Simulation summary

Calculations on the aqueous oxidation of the Si-H bond of Si(SiH3)3-H (a cluster model of silicon) by H2O2 with H3O⁺ (3 further explicit waters, etchant at 1 mol/L, its parts already together, one-step oxidation) with ωB97M-V/SMD//B3LYP-D4 (remark: this method missed its lab check) yield a Gibbs free energy of the reactant complex relative to the separated reactants at 25 °C of 24.3 kJ/mol and a Gibbs free energy change from the separated reactants to the product complex at 25 °C of -383.0 kJ/mol.

With DFT (PBEsol), we obtain for interstitial K in wurtzite aluminium nitride (P6₃mc) (in the lowest form on its migration path) (remark: depends on the cell's size; a rival form or path lies close; not checked against measurements) a lowest principal value of the force dipole tensor at defect charge q = +1, Fermi level at the top of the valence band (positive when it dilates the crystal) of 12.9 eV, a second-largest principal value of the elastic dipole tensor Pij at q = +1 with the Fermi level at the valence band edge (positive sign for expansion) of 12.9 eV and a largest principal value of the elastic dipole tensor in charge state +1 with the Fermi level at the VBM (positive for lattice expansion) of 42.3 eV.

With ωB97X-D3(BJ), we obtain for gaseous AsOBr3⁺ (doublet, cation of: tribromooxoarsenic) an energy of zero-point vibrations of 0.154 eV, a smallest harmonic wavenumber of 81 cm⁻¹ and a highest harmonic vibrational frequency of 751 cm⁻¹.

With r²SCAN+rVV10//rev-vdW-DF2, we obtain for the decomposition of adsorbed Ti(N(CH₃)₂)(NH₃) to adsorbed Ti(NH₃) and N(CH₃)₂ species on the N/Ti-terminated (100) surface of TiN (remark: the same calculation in rev-vdW-DF2 missed its lab check; only an estimate, as no saddle converged; the top lies below the separated reactants or products) a reaction barrier measured from the adsorbed reactant of 1.05 eV.

With HSE06 (partly with r²SCAN force constants) + T-matrix and Boltzmann transport, we obtain for F incorporated on the C sublattice in 4H-carborundum (4H polytype, hexagonal (h) C site, charge +3, no free-carrier scattering, 1e20 defects/cm³, averaged over directions) (remark: the same calculation in r2SCAN missed its lab check on dopants that give free carriers; rough, as a distortion around the defect is nearly unstable) a phonon thermal conductivity at 300 K with the defect's mass mismatch but unchanged force constants of 456 W/(m·K).

Calculations on gaseous SbI2 with PBE0-D3(BJ) yield a dipole moment of 1.56 D, an ε_HOMO of -6.16 eV, a calculated energy difference between the LUMO and the HOMO of 2.69 eV, a ZPE correction to the electronic energy of 2.8 kJ/mol, an entropy at 298 K and standard pressure of 345 J/(mol K) and a harmonic vibrational frequency of the most intense IR band of 204 cm⁻¹.

With rev-vdW-DF2, we obtain for the (0001) facet of Ti₅Si₃, Si/Ti-terminated, with adsorbed CHC (1.44 nm² cell) an eΦ at an adsorbate coverage of 4.2 per nm² of 4.27 eV and an average QTAIM (Bader) charge per adsorbate at 4.2 nm⁻² of -2.11 e.

With DD-RSH-CAM, we obtain for interstitial Li in β-moly disilicide (remark: a lower state may be missing; this method missed its lab check) a most positive stable charge state of 1 e and a lower limit of the stable charge states of 0.00 e.

With hybrid DFT (HSE06), we obtain for interstitial hydrogen in amorphous InGaZnO₄ quenched at 270 K/ps (168-atom sample no. 4, Fermi level at the conduction band minimum, against ½H2) (remark: a learned potential made the glass; the activation energy is too high, to judge by measurements; the highest saddle's energy is only estimated) a formation energy of the most stable site plus percolation barrier for migration, charge +1 of 0.22 eV.

Calculations on Co(C₂H₄)* → Co* + C₂H₄* on the Co(0001) surface with harmonic transition-state theory on RPBE//rev-vdW-DF2 (remark: the saddle has no imaginary mode on a rigid slab) yield a log10 of the forward rate coefficient in s⁻¹ at 200 °C of 3.6, a log10 of the forward rate coefficient in s⁻¹ at 300 °C of 5.0, a log10 of the forward rate coefficient in s⁻¹ at 400 °C of 5.9 and a log10 of the reverse rate constant in s⁻¹ at 300 °C, per site at unit coverages of 10.1.

Calculations on the gas-phase dissociative ionization e⁻ + Ge(O)Me → GeMe + O⁺ + 2 e⁻ with ωB97M-V//ωB97X-D3(BJ) (remark: not checked against measurements) yield a minimum energy thermochemically required for the reaction at 0 K of 18.32 eV.

With r²SCAN on r²SCAN+rVV10 geometries, we obtain for a Pca2_1 ZrO₂ (111) slab in vacuum (5 cation layers) (polar axis c, at -1.5% biaxial strain, with 1 × (OH⁻ added on the positive face and H⁺ added on the negative face) per 44 Å² cell) (remark: not checked against measurements; sensitive to the arrangement of H) a vacuum level step across the film (positive-polarization side minus negative-polarization side) of 0.22 eV.